Computed values

crystal; system; theory; remark; result
breakup of surface-bound IrCl(CO)3 into adsorbed IrCl(CO)2 and CO fragments on the (111) face of iridium already carrying 5.8 NH per square nanometer; 1.03 nm² cell; optB88-vdW//rev-vdW-DF2; "the same calculation in rev-vdW-DF2 missed its lab check on clean surfaces' barriers; a bond is so stretched that an adsorbate may be little more than its pieces; the layer rearranges into a higher form than its reference, and a lower one may exist"; activation energy from the adsorbed reactant 0.36 eV
reaction Rh(EtCp)(chd)* → Rh(EtCp)* + chd* on Rh(211) precovered with 1.1 (EtCp) per nm²; 1.78 nm² cell, chd: 1,3-cyclohexadiene; RPBE//rev-vdW-DF2; "an adsorbate's ring lies on the surface, and has nearly left its metal; DFT didn't follow the whole path; the reactant is unbound in this method, so this means little"; activation energy from the adsorbed reactant 0.02 eV
reaction Al(iPr-amd)I2* → AlI2* + iPr-amd* on Al/Cu-terminated θ-CuAl2(101); iPr-amd: N,N'-diisopropylacetamidinate; rev-vdW-DF2; this method missed its lab check; "activation energy from the adsorbed reactant 0.34 eV; saddle-point energy with respect to the gaseous reactant -1.01 eV"
the reaction Mo(C6H6)2* → Mo(C6H6)* + C6H6* on Mo(321) precovered with 10.8 NH per nm²; 1.67 nm² cell; optB88-vdW//rev-vdW-DF2; "the same calculation in rev-vdW-DF2 missed its lab check on clean surfaces' barriers; an adsorbed state may be short-lived; it may split as it lands; a lower path may have been missed"; activation energy from the adsorbed reactant 1.07 eV
Al(C2H5)Cl2(a) → Al(C2H5)Cl(a) + Cl(a) on the Al-terminated (100) face of NiAl; -; rev-vdW-DF2; this method missed its lab check; "activation energy from the adsorbed reactant 0.23 eV; saddle-point energy with respect to the gaseous reactant -2.38 eV"
Al(CH3CH(CH2)CH3)2(Me-amd)(ad) → Al(CH3CH(CH2)CH3)(Me-amd)(ad) + CH3CH(CH2)CH3(ad) (RuAl(110) slab, Al/Ru termination); Me-amd: N,N'-dimethylacetamidinate; optB88-vdW//rev-vdW-DF2; the same calculation in rev-vdW-DF2 missed its lab check; "activation energy from the adsorbed reactant 0.49 eV; saddle-point energy with respect to the gaseous reactant -2.10 eV"
reaction Co(iPr-dad)2* → Co(CH3CH(CH3)NCHCNCH(CH3)CH3)(iPr-dad)* + H* on Si-terminated CoSi2(111) precovered with 4.0 CH3 per nm²; 1.49 nm² cell, iPr-dad: 1,4-diisopropyl-1,4-diazabutadiene; r²SCAN+rVV10//rev-vdW-DF2; "the same calculation in rev-vdW-DF2 missed its lab check on clean surfaces' barriers; the layer rearranges into a higher form than its reference, and a lower one may exist"; "activation energy from the adsorbed reactant 0.64 eV; ΔE_a,app (covered − clean), with gas-phase reference states 0.35 eV"
reaction Ru(acac)2(CO)2* → Ru(acac)2(CO)* + CO* on Ru(10-15) precovered with 10.6 B per nm²; 1.69 nm² cell, acac: acetylacetonate; optB88-vdW//rev-vdW-DF2; "the same calculation in rev-vdW-DF2 missed its lab check on clean surfaces' barriers; the surface itself rearranges; the search may have missed a lower arrangement of the layer; DFT didn't follow the whole path"; "activation energy from the adsorbed reactant 0.77 eV; saddle-point energy with respect to the gaseous reactant -2.09 eV"